Q: What does r2SCAN+rVV10 give for the (101) surface plane of lead tin oxide (Pb₃SnO₅) (P2₁, #4)?
A: The ionization potential is 5.7 eV.

Q: What does r²SCAN give for a spinel Lu₂MnS₄(100) slab?
A: The ionization potential is 5.8 eV.

Q: What does r²SCAN give for a Sr₃Mg₈Mn(PO₄)₈(02-21) slab (P-3, #147)?
A: The ionization potential is 4.9 eV.

Task: estimate the r²SCAN result for a stannite Cu₂ZnSiS₄(001) slab.
Answer: ionization potential 4.9 eV

Task: estimate the r²SCAN result for a CaBi₂S₂F₄(114) slab (I4/mmm, #139).
Answer: ionization potential 5.4 eV

Task: estimate the r²SCAN result for the (10-12) surface plane of barium silver arsenide (BaAgAs) (P6₃/mmc, #194).
Answer: ionization potential 3.2 eV

Task: estimate the r²SCAN result for the (101) surface plane of yttrium tantalum nitride (YTa₃N₆) (P2₁/m, #11).
Answer: ionization potential 5.4 eV

Task: estimate the r2SCAN+rVV10 result for an Ag₂GeS₃(100) slab (Cmc2₁, #36).
Answer: ionization potential 5.9 eV

Q: What does r2SCAN+rVV10 give for the (10-11) surface plane of titanium niobium oxide (TiNb₃O₆) (R-3, #148)?
A: The ionization potential is 4.6 eV.

Task: estimate the r2SCAN+rVV10 result for the (10-10) surface of ScAlCO (P63mc).
Answer: ionization potential 4.2 eV

Task: estimate the r²SCAN result for the (100) surface plane of nickel tantalum oxide (NiTaO₄) (I4₁md, #109).
Answer: ionization potential 7.4 eV

Task: estimate the r²SCAN result for a LiIn(CO₃)₂(0001) slab (R-3, #148).
Answer: ionization potential 6.3 eV

Task: estimate the r2SCAN+rVV10 result for an Ag₂SiS₃(001) slab (P2₁/c, #14).
Answer: ionization potential 5.7 eV

Q: What does r²SCAN give for the (101) surface plane of holmium copper sulfide (HoCuS₂) (Pnma, #62) (remark: 4f levels left out)?
A: The ionization potential is 5.0 eV.

Q: What does r2SCAN+rVV10 give for the (12-32) surface plane of magnesium molybdenum oxide (Mg₃MoO₆) (R-3, #148)?
A: The ionization potential is 6.2 eV.

Q: What does r2SCAN+rVV10 give for the (010) surface plane of gallium aluminum oxide (GaAlO₃) (Pna2₁, #33)?
A: The ionization potential is 7.4 eV.

Q: What does r²SCAN give for the (10-14) surface plane of calcium vanadium oxide (CaVO₂) (R-3m, #166)?
A: The ionization potential is 1.5 eV.

Task: estimate the r²SCAN result for the (0001) surface of Ba3Si6O12N2 (P-3).
Answer: ionization potential 4.4 eV

Q: What does r2SCAN+rVV10 give for a Be₂GeSiN₄(010) slab (Pc, #7)?
A: The ionization potential is 5.8 eV.

Task: estimate the r2SCAN+rVV10 result for the (011) surface of CaIn2Se4 (Cccm).
Answer: ionization potential 6.4 eV

Q: What does r²SCAN give for the (110) surface plane of calcium uranium oxide (CaU₂O₆) (Immm, #71)?
A: The ionization potential is 4.9 eV.

Task: estimate the r²SCAN result for the (010) surface of SnWO4 (Pnna).
Answer: ionization potential 5.3 eV

Q: What does r²SCAN give for the (10-11) surface plane of sodium copper telluride (NaCuTe) (P6₃/mmc, #194)?
A: The ionization potential is 3.6 eV.

Q: What does r²SCAN give for the (11-1) surface of Pb2MoO5 (C2/m)?
A: The ionization potential is 5.3 eV.